Simulation summary

Formula & System & Functional & Remark & Result \\
\hline
amorphous SiC:H with a hydrogen content of 42 at.% (simulation cell Si$_{40}$C$_{44}$H$_{60}$) & reaction Si-Si + HBr → Si-Br + H-Si of one molecule with one Si-Si bond, at one 2.39 Å bond picked for a low transition state, for a low product and as typical, with the attacked Si bonded to 2 C and 2 Si, and the leaving Si to 1 H, 2 C and 1 Si at angles of 98°, 116° and 116° to the bond & r2SCAN on r2SCAN+rVV10 geometries & barely checked against measurements; the glass is a bond-switching model; probably about 0.2 eV too low, to judge by coupled cluster on molecules & TS energy (relative to the isolated molecule and bare glass) 1.61 eV; E$_{TS}$ − E(lowest state of the molecule beside the bond) 0.87 eV \\
organosilica glass (SiCOH) with equimolar CH3 and Si (model composition Si$_{22}$C$_{22}$O$_{33}$H$_{66}$) & reaction Si-CH3 + H2S → Si-SH + CH4 of one molecule with one Si-CH3 bond, for one representative 1.85 Å Si–C bond, attacked Si coordinated by 3 O and 1 C, leaving C by 3 H and 1 Si, at 110°, 111° and 112° to the breaking bond & rev-vdW-DF2 on r2SCAN+rVV10 geometries & barely checked against measurements; the glass is a bond-switching model; probably about 0.2 eV too low, to judge by coupled cluster on molecules & TS energy (relative to the isolated molecule and bare glass) 2.23 eV; E$_{TS}$ − E(lowest state of the molecule beside the bond) 2.62 eV \\
α-cristobalite SiO$_2$(101) surface with 4.9 single silanol groups/nm² & reaction Zn-O-H* + SiH(NMe2)3 → Zn-O-SiH(NMe2)2* + HNMe2 (next cycle's ligand exchange; following O-H* + ZnMe2 → O-ZnMe* + CH4 and then O-ZnMe* + H2O → O-Zn(OH)* + CH4; the grafted Zn is bonded to one O and one OH of the surface), cell area 1.63 nm² & r2SCAN+rVV10 & this method missed its lab check on barriers; a higher saddle may lie on the way; the barrier may be largely the molecule's release from another site; the reference surface relaxed to a lower form & ΔE$_{TS}$ (vs. separated reactants) -0.67 eV \\
amorphous SiO2 with one OH group to six Si (modelled as Si36O75H6) & reaction Si-O + CH3OH → Si-OCH3 + H-O of one molecule with one Si-O bond, at one 1.61 Å bond picked for a low product, with the attacked Si bonded to 4 O, and the leaving O to 2 Si at an angle of 141° to the bond & r2SCAN+rVV10 & barely checked against measurements; the glass is a bond-switching model; probably about 0.2 eV too low, to judge by coupled cluster on molecules & TS energy (relative to the isolated molecule and bare glass) 0.51 eV; E$_{TS}$ − E(lowest state of the molecule beside the bond) 0.85 eV \\